DFT results

With r2SCAN, we obtain for a pyrochlore Ca2Ru2O7(211) slab (remark: may be polar) a surface energy per unit area of 1.4 J/m2.